| Formula | Space group | Case | Functional | Remark | Result |
|---|---|---|---|---|---|
| Ti3Co2Ni | C2/c | -2.25% uniaxial strain along [001] | TASK | - | density of states within about 0.4 eV of the Fermi level 0.532 states/eV per atom |
| hexagonal Sr4PdCuZn2 | P-62m, no. 189 | - | PBEsol | doubtful | density of states within about 0.4 eV of the Fermi level 0.716 states/eV per atom; energy relative to the P-6m2 order 0.802 meV/atom |
| monoclinic Ca2Sc3O6 | C2/m, no. 12 | - | v2-sregTM | - | density of states within about 0.4 eV of the Fermi level 0.258 states/eV per atom |
| monoclinic MnBPb | P21/m, no. 11 | spins parallel | r2SCAN | - | density of states within about 0.4 eV of the Fermi level 0.437 states/eV per atom; spin polarisation near the Fermi level -11.09 %; largest spin moment on one atom 3.558 μB |
| rhombohedral Zr2VAl3 | R-3m, no. 166 | spins alternating (0001) planes | r2SCAN-L | - | density of states within about 0.4 eV of the Fermi level 0.605 states/eV per atom; largest spin moment on one atom 1.738 μB |
| AgAuIn2Te8 | P-1 | - | r2SCAN | - | density of states within about 0.4 eV of the Fermi level 0.480 states/eV per atom |
| rhombohedral SrCa3MgIn3 | R3m, no. 160 | R3m order with 50% unlike pairs | PBEsol | - | density of states within about 0.4 eV of the Fermi level 0.537 states/eV per atom |
| trigonal BaRuPtO6 | P-31c, no. 163 | - | r2SCAN | - | density of states within about 0.4 eV of the Fermi level 0.312 states/eV per atom; spin polarisation near the Fermi level 81.21 %; largest spin moment on one atom 1.514 μB |
| cubic Zr2MnS4 | Fd-3m, no. 227 | spins ferromagnetic | PBEsol | - | density of states within about 0.4 eV of the Fermi level 0.543 states/eV per atom; spin polarisation near the Fermi level -22.76 %; largest spin moment on one atom 3.563 μB |
| orthorhombic BaCa2Zn11 | Immm, no. 71 | - | PBEsol | - | density of states within about 0.4 eV of the Fermi level 0.357 states/eV per atom |
| monoclinic Cd5HgO6 | C2/m, no. 12 | -0.8% biaxial strain in the (001) plane | optB88-vdW | - | density of states within about 0.4 eV of the Fermi level 0.295 states/eV per atom; energy relative to the unstrained cell 1.060 meV/atom; mean in-plane stress, positive in tension -1.584 GPa |
| monoclinic PtMoO4 | P2/c, no. 13 | on the lattice of NiMoO4 | r2SCAN | - | density of states within about 0.4 eV of the Fermi level 0.225 states/eV per atom |